Calculated properties

A Ga atom (bonded to 5 O at 1.85 to 2.05 Å) in amorphous Ga-Zn oxide (Ga:Zn = 5:1) (defect-free, quenched sample 8) was studied in r2SCAN meta-GGA (remark: such values missed their lab check; a learned potential made the glass), where its ⁷¹Ga QCC (C_Q) equals 4.7 MHz and its η (EFG) equals 0.21.
A Ga atom (bonded to 4 O; 3.55 Å from the defect) at an O vacancy holding one H (charge -1; as H on metal; the missing O was bonded to 3 Ga; nearest metals Ga at 1.8 Å, Ga at 1.8 Å, Ga at 2.6 Å, Ga at 3.4 Å and Ga at 3.5 Å) in amorphous ternary oxide containing indium and gallium in a mole ratio of 1 to 5 was studied in r2SCAN meta-GGA (remark: such values missed their lab check; a learned potential made the glass; metals trap two of the electrons, and in HSE06 such forms are almost never as stable as charge +1; includes a lasting rearrangement of the glass), where its ⁷¹Ga QCC (C_Q) equals 17.7 MHz and its η (EFG) equals 0.52.